Calculations on ordered KBr0.25Cl0.75 [Pm-3m, No. 221] with r²SCAN+D3(BJ) (remark: doubtful: it includes the strain energy of another functional's geometry) yield a ΔE_mix vs. Fm-3m KCl and Fm-3m KBr of 8.188 meV/atom.